Simulation summary

tetragonal strontium perrhenate (P4/nbm, #125) by r2SCAN meta-GGA -> calculated minimum vertical gap between the valence and conduction bands 4.61 eV
trigonal Ca<sub>3</sub>MgNb<sub>2</sub>O<sub>9</sub> (P3c1, #158) by HSE06 hybrid DFT -> calculated minimum vertical gap between the valence and conduction bands 5.08 eV